AsC₂Nb₄Zn (P6̄m2)
functional: r2SCAN meta-GGA
4s orbital population per As atom (occupied states): 1.5
occupied As 4s band center relative to the Fermi level: -12.08 eV
4p orbital population per As atom (occupied states): 3.6
occupied As 4p band center relative to the Fermi level: -4.18 eV

AsGeMnO (P4/nmm)
functional: r²SCAN+rVV10
3d orbital population per Mn atom (occupied states): 5.7
occupied Mn 3d band center relative to the Fermi level: -2.58 eV
4s orbital population per Ge atom (occupied states): 1.6
occupied Ge 4s band center relative to the Fermi level: -5.78 eV
4p orbital population per Ge atom (occupied states): 1.3
occupied Ge 4p band center relative to the Fermi level: -4.01 eV

RbAuZrTe3 (P21/m)
functional: r²SCAN+rVV10
4p orbital population per Rb atom (occupied states): 6.0
DOS-weighted average of E − E_VBM over occupied Rb 4p states: -11.92 eV
5d orbital population per Au atom (occupied states): 9.7
DOS-weighted average of E − E_VBM over occupied Au 5d states: -4.67 eV
4d orbital population per Zr atom (occupied states): 2.8
DOS-weighted average of E − E_VBM over occupied Zr 4d states: -3.01 eV

NbSSe (P6₃mc)
functional: r²SCAN+rVV10
4d orbital population per Nb atom (occupied states): 4.0
4p orbital population per Se atom (occupied states): 4.3
DOS-weighted average of E − E_VBM over occupied Se 4p states: -2.68 eV
3p orbital population per S atom (occupied states): 4.4
DOS-weighted average of E − E_VBM over occupied S 3p states: -3.18 eV

YNi3Ga4 (P4/mmm)
functional: r2SCAN meta-GGA
4d orbital population per Y atom (occupied states): 2.1
occupied Y 4d band center relative to the Fermi level: -2.52 eV
3d orbital population per Ni atom (occupied states): 8.9
occupied Ni 3d band center relative to the Fermi level: -2.03 eV
4s orbital population per Ga atom (occupied states): 1.1
occupied Ga 4s band center relative to the Fermi level: -6.77 eV

Cl₁₆Ti₇ (P2₁/c)
functional: r²SCAN+U
3d orbital population per Ti atom (occupied states): 2.6
DOS-weighted average of E − E_VBM over occupied Ti 3d states: -2.12 eV
3p orbital population per Cl atom (occupied states): 5.5
DOS-weighted average of E − E_VBM over occupied Cl 3p states: -4.52 eV

ScSrZn₂ (P4/mmm)
functional: r2SCAN meta-GGA
3d orbital population per Sc atom (occupied states): 2.2
occupied Sc 3d band center relative to the Fermi level: -1.39 eV
3d orbital population per Zn atom (occupied states): 10
occupied Zn 3d band center relative to the Fermi level: -7.18 eV

La2CoCuAu (Cmcm)
functional: r2SCAN meta-GGA
5d orbital population per La atom (occupied states): 2.3
occupied La 5d band center relative to the Fermi level: -2.15 eV
4f orbital population per La atom (occupied states): 0.2
occupied La 4f band center relative to the Fermi level: -1.92 eV
3d orbital population per Co atom (occupied states): 7.8
occupied Co 3d band center relative to the Fermi level: -2.19 eV